[r²SCAN+rVV10] WTaSe4, Sb_Ta center in a sheet, 25% Sb doping (remark: doubtful: the average over energy may be far from the value at the Fermi level itself, and can even change the other way): mean density of states in a window of roughly ±0.4 eV centred on EF = 0.246 states/eV per atom
[optB88-vdW] dhcp Pd in P63/mmc, (0001) surface, 11.3 Å film: work function φ = 5.54 eV; vs measured: Pd (fcc, Fm-3m): work function 5.12 eV